Computed values

r²SCAN run on ScMgIr4 (space group F-43m) finished: density of states at the Fermi level with spin-orbit coupling = 0.98 per eV per atom, cohesive energy per atom with spin-orbit coupling (SOC) = 5.77 eV/atom
r2SCAN+U run on Rb2TlNp2O7 (space group P-1) finished: mean Bader basin volume V_Bader of Rb = 26.0 Å^3, mean Bader basin volume V_Bader of Tl = 25.1 Å^3, mean Bader basin volume V_Bader of Np = 14.6 Å^3, mean Bader basin volume V_Bader of O = 15.1 Å^3
r²SCAN run on La2ZnGa (space group Fm-3m, #225) finished: calculated E_gap = 0.0 eV
r2SCAN+rVV10 run on Tl3Sr2PaSe6 (space group C2/m) finished: electron density-of-states effective mass = 18 m_e, conduction band effective density of states N_c at 300 K = 1.9e+21 cm⁻³, ΔE to next CB = 0.06 eV, effective hole mass = 0.60 m_e, m_dh* = 0.62 m_e, VB effective density of states at 300 K = 1.2e+19 cm⁻³
r²SCAN run on Y4Ni3Rh (space group Pmm2, #25) finished: volume = 20 Å³ per atom
r²SCAN run on La3Pt2Ge4 (space group C2/m) finished: C46 = -0.8 GPa
r2SCAN + spin-orbit coupling run on Ni4PdPt4 (space group I4/mmm, #139) finished: anisotropy constant K = -3.98 MJ/m³, magneto-crystalline anisotropy energy E_MCA = -0.75 meV per magnetic atom, μ₀M_spin = 0.53 T
r²SCAN run on Y4RuAu (space group C2/c, #15) finished: volume = 26 Å³ per atom
r2SCAN shifted to the HSE06 gap run on BaSO4 (space group I41/amd) finished: n_o(589 nm) = 1.69, refractive index at 589 nm for light polarized along c = 1.68; vs measured: BaSO4 (Pnma): refractive index 1.637 (single value); BaSO4 (baryte, Pnma): refractive index 1.648 (at 589.3 nm, birefringent)
r²SCAN run on Pt2PdSb (space group P4/mmm, #123) (remark: metallic, and in good metals electrons carry most of the heat) finished: K/μ = 10.4, longitudinal sound velocity v_L = 3.73 km/s, transverse sound velocity = 1.09 km/s, v_m = 1.24 km/s, characteristic Debye temperature Θ = 145 K, κ_min = 0.51 W m⁻¹ K⁻¹
r²SCAN run on LaRhAs2 (space group R-3m, #166) finished: V_zz at the As nucleus = 1.41 ×10²¹ V/m², quadrupole asymmetry parameter for arsenic = 0.00, As NQCC (absolute value) = 10.6 MHz, highest As NQR frequency = 5.31 MHz
r²SCAN run on Ag2TeO5 (space group Cc, #9) finished: hole effective mass at 11° from the a axis = 3.0 m_e, m_h* (11° from c*) = 9.2 m_e, effective hole mass parallel to b = 13 m_e